Calculated properties

We ran DFT-r2SCAN on Sn at the Σ3 (112)[1-10] symmetric tilt grain boundary in bcc Mo (one solute atom per 0.73 nm²) (remark: not checked against measurements) and found that its segregation energy to the free surface, referenced to a substitutional solute in bulk Mo, most favourable site on either fracture surface (negative favours segregation) is -2.60 eV.